compound & space group & system & theory & remark & result \\
\hline
amorphous InGaO_x (In/Ga = 2/1) & - & O atom (bonded to 3 In and 1 Ga; 3.25 Å from the defect) at an O vacancy (charge 0; the missing O was bonded to 2 In and 2 Ga; nearest metals In at 1.8 Å, Ga at 1.8 Å, In at 2.1 Å, Ga at 2.3 Å and Ga at 3.7 Å) & HSE06 on r2SCAN geometries & such values missed their lab check; a learned potential made the glass & quadrupole coupling C_Q of ¹⁷O 2.50 MHz \\
anatase TiO₂(001) surface hydroxylated with 4.7 singly coordinated (terminal) OH per nm² & - & reaction O-H* + Ta(NMe2)5 → O-Ta(NMe2)4* + HNMe2 (first ligand exchange), periodic surface cell, 1.28 nm² & r2SCAN+rVV10 & not checked against measurements; charge probably enters the slab's conduction band, so it's sensitive to the k-mesh and method & adsorption energy before reaction (negative if bound) -0.86 eV \\
4H-SiC & P63mc & P on Si's site next to S on C's site, 4H polytype, charge +1, Cs symmetry, local vibrational mode: the 3rd highest of 3, mostly of atoms other than the defect's P, in a phonon gap & RPBE at r2SCAN's lattice & its lab check passed, but had no case like this & harmonic wavenumber 677 cm-1 \\
clean (001)-oriented C54 TiSi₂ surface & - & surface Si atom (bonded to Si and 4 Ti, and to Zr of the adsorbate; 0.3 Å below the adsorbate-free surface's top heavy atom) beside intact adsorbed Zr(NMe2)4, 0.64 nm⁻² coverage & RPBE ΔSCF on r2SCAN+rVV10 geometries & its lab check passed, but had no case like this; the thin slab distorts; the surface is metastable, as it has a lower form; a bond of the surface opens & core-level Si 2p3/2 binding energy (from the Fermi level, calibrated to one measured line) 98.80 eV; core-level Si 2p3/2 binding-energy shift (relative to the substrate's own line) -0.27 eV \\
wurtzite AlN & - & Nᵢ–Y_Al complex, charge -1, atom: Y with 6 N at 2.18 to 2.83 Å, part of the defect & HSE06 ΔSCF on r2SCAN geometries & such values missed their lab check, which had only other elements & core-level Y 3d binding-energy shift (relative to Y on Al's site at charge 0) -1.30 eV \\
the gas-phase protolysis PtF6 + CH3C(O)OH → Pt(CH3C(O)O)F5 + HF & - & - & PBE0-D3(BJ)//ωB97X-D3(BJ) & the same calculation in ωB97M-V missed its lab check on activation energies; strong spin-orbit coupling is left out & activation enthalpy at 298 K (from separated reactants, triplet path) 12.6 kJ/mol \\
hydroxyl-terminated monoclinic HfO₂ (1̄11) (terminal OH: 2.3 nm⁻², bridging OH: 2.3 nm⁻², H₂O: 2.3 nm⁻²) & - & surface Hf atom (bonded to 6 O, and to S of the adsorbate; 2.0 Å below the adsorbate-free surface's top heavy atom) beside intact adsorbed EtSH, 0.76 nm⁻² coverage & PBEsol ΔSCF on r2SCAN+rVV10 geometries & its lab check passed, but had no case like this; less sure for a transition metal in a compound & core-level Hf 4f7/2 binding-energy shift (relative to the substrate's own line) 0.18 eV \\
FeCo & Pm3̄m & under uniaxial tension along [100], all other stress components relaxed & PBEsol & this method missed its lab check; the functionals may not fail in the same way & ideal tensile strength (first peak of the true stress) 10.3 GPa; ratio of the ideal strength to the Young's modulus 0.065 \\
Ge(111), with one Br on each top Ge atom & - & etch step (*Ge)3GeBr + H(g) → (*Ge)2GeHBr + *Ge• (H• breaking the Ge-Ge back bond), 1.25 nm² cell & rev-vdW-DF2//r2SCAN+rVV10 & not checked against measurements & adsorption energy before reaction (negative if bound) -0.09 eV; reaction energy (from the separated reactants to the product) -0.91 eV \\
gaseous BH3(NMe3) & - & name: trihydrido(trimethylamine)boron & binary-encounter-Bethe (BEB) theory on G0W0 levels//ωB97X-D3(BJ) & this method missed its lab check & peak total electron-impact ionization cross section 14.6 Å² \\
BN & F4̄3m & point defect Feᵢ, q = +1, 1 unpaired spin, without phonon-carrier scattering & HSE06 (partly with r2SCAN force constants) + T-matrix and Boltzmann transport & the same calculation in r2SCAN missed its lab check on dopants that give free carriers; the defect's scattering is probably a little low; leaves out scattering by the defect's spin or reorientation; rough, as it's largely extrapolated to long waves; from a small supercell, whose images affect the defect strongly; rough, as a distortion around the defect is nearly unstable & lattice thermal conductivity at 300 K (1e21 defects/cm³) 50.4 W/(m K) \\
amorphous SiO2 with 4.1 OH per nm² & - & band of the C-C stretch of CH3 bonded to C (mixed with the N-C stretch of CH3 bonded to N; one mode per cell) at the reacting site after the step O-H* + Hf(NEtMe)4 → O-Hf(NEtMe)3* + HNEtMe, 1.5 nm² cell & r2SCAN+rVV10 & one small patch, and a learned potential made the glass; the product may have lower forms & share of the named motion in the band 41 % \\